Simulation summary

With EAM (force field), we obtain for WMoPtAl (F-43m) a longitudinal speed of sound in a polycrystal of 4.594 km/s, a transverse speed of sound in a polycrystal of 2.103 km/s and an elastic Debye temperature of 277.2 K.

With GGA-PBEsol, we obtain for GeC3 (No. 44) a longitudinal speed of sound in a polycrystal of 10.46 km/s, a transverse speed of sound in a polycrystal of 6.673 km/s and an elastic Debye temperature of 1066 K.

With MACE-MPA-0 (machine-learned potential), we obtain for TiMnRhSn (No. 216) a longitudinal speed of sound in a polycrystal of 4.800 km/s, a transverse speed of sound in a polycrystal of 2.409 km/s and an elastic Debye temperature of 322.9 K.

Calculations on Cs2TaBiO6 (No. 225) with MACE-MPA-0 (machine-learned potential) yield a longitudinal speed of sound in a polycrystal of 3.961 km/s, a transverse speed of sound in a polycrystal of 2.681 km/s and an elastic Debye temperature of 345.1 K.

Calculations on Ba2Mg4Se5S (C2) with GGA-PBEsol yield a longitudinal speed of sound in a polycrystal of 4.409 km/s, a transverse speed of sound in a polycrystal of 2.464 km/s and an elastic Debye temperature of 278.6 K.

With GGA-PBEsol, we obtain for SnPt3O8 (No. 12) a longitudinal speed of sound in a polycrystal of 5.608 km/s, a transverse speed of sound in a polycrystal of 2.917 km/s and an elastic Debye temperature of 436.4 K.

Calculations on Al6N2P2SbAs (No. 1) with GGA-PBEsol (remark: doubtful: it relaxed to a cell whose proportions differ from the given one's by over 8%) yield a longitudinal speed of sound in a polycrystal of 6.720 km/s, a transverse speed of sound in a polycrystal of 3.684 km/s and an elastic Debye temperature of 468.9 K.

With GGA-PBEsol, we obtain for PdSb2 (palladium diantimonide) (No. 58) a longitudinal speed of sound in a polycrystal of 4.092 km/s, a transverse speed of sound in a polycrystal of 1.929 km/s and an elastic Debye temperature of 226.1 K.

With BEEF-vdW, we obtain for Zn3GaN4 (No. 215) a longitudinal speed of sound in a polycrystal of 5.857 km/s, a transverse speed of sound in a polycrystal of 2.773 km/s and an elastic Debye temperature of 402.2 K.

With GGA-PBEsol, we obtain for La2Co4Si3Ge (No. 38) (remark: doubtful: it relaxed to a cell whose proportions differ from the given one's by over 8%) a longitudinal speed of sound in a polycrystal of 5.727 km/s, a transverse speed of sound in a polycrystal of 3.299 km/s and an elastic Debye temperature of 434.5 K.

With PET-OMAD-S (machine-learned potential), we obtain for Sc3GaO (No. 221) a longitudinal speed of sound in a polycrystal of 6.444 km/s, a transverse speed of sound in a polycrystal of 3.714 km/s and an elastic Debye temperature of 488.4 K.

With GGA-PBEsol, we obtain for Ti5Ir (No. 65) a longitudinal speed of sound in a polycrystal of 5.375 km/s, a transverse speed of sound in a polycrystal of 2.673 km/s and an elastic Debye temperature of 356.7 K.

Calculations on TaNbW2 (No. 225) with SevenNet-0 (machine-learned potential) yield a longitudinal speed of sound in a polycrystal of 4.333 km/s, a transverse speed of sound in a polycrystal of 1.381 km/s and an elastic Debye temperature of 181.7 K.

Calculations on Nb2Cr3Mo (No. 166) with GGA-PBEsol yield a longitudinal speed of sound in a polycrystal of 6.104 km/s, a transverse speed of sound in a polycrystal of 2.553 km/s and an elastic Debye temperature of 353.9 K.

Calculations on Ti6AlGaC2 (No. 225) with DFT-LDA yield a longitudinal speed of sound in a polycrystal of 8.084 km/s, a transverse speed of sound in a polycrystal of 4.726 km/s and an elastic Debye temperature of 651.5 K.

With PET-OMat-S (machine-learned potential), we obtain for Ba2HfFeO6 (No. 225) a longitudinal speed of sound in a polycrystal of 5.106 km/s, a transverse speed of sound in a polycrystal of 2.742 km/s and an elastic Debye temperature of 377.8 K.

Calculations on TaNbMn (No. 46) with GGA-PBEsol yield a longitudinal speed of sound in a polycrystal of 4.699 km/s, a transverse speed of sound in a polycrystal of 1.692 km/s and an elastic Debye temperature of 229.4 K.

Calculations on Mo3Bi (No. 223) with r2SCAN meta-GGA yield a longitudinal speed of sound in a polycrystal of 5.145 km/s, a transverse speed of sound in a polycrystal of 2.557 km/s and an elastic Debye temperature of 330.1 K.

With EAM (force field), we obtain for Mo3Ag (No. 223) a longitudinal speed of sound in a polycrystal of 6.360 km/s, a transverse speed of sound in a polycrystal of 3.385 km/s and an elastic Debye temperature of 441.6 K.

Calculations on Hf2ZrTi3Nb3Pd3 (No. 35) with GGA-PBEsol yield a longitudinal speed of sound in a polycrystal of 4.854 km/s, a transverse speed of sound in a polycrystal of 2.383 km/s and an elastic Debye temperature of 308.5 K.

With PET-OMAD-S (machine-learned potential), we obtain for Sr6HfO8 (Fm-3m) a longitudinal speed of sound in a polycrystal of 5.643 km/s, a transverse speed of sound in a polycrystal of 3.328 km/s and an elastic Debye temperature of 427.1 K.

With optPBE-vdW, we obtain for TaMnIrAl (F-43m) a longitudinal speed of sound in a polycrystal of 5.455 km/s, a transverse speed of sound in a polycrystal of 3.011 km/s and an elastic Debye temperature of 410.7 K.

With GGA-PBEsol, we obtain for LaZnSi (Pmmm) a longitudinal speed of sound in a polycrystal of 5.202 km/s, a transverse speed of sound in a polycrystal of 3.154 km/s and an elastic Debye temperature of 372.7 K.

Calculations on Mg6Ga3Si2Ge (C2) with GGA-PBEsol yield a longitudinal speed of sound in a polycrystal of 5.253 km/s, a transverse speed of sound in a polycrystal of 2.823 km/s and an elastic Debye temperature of 350.3 K.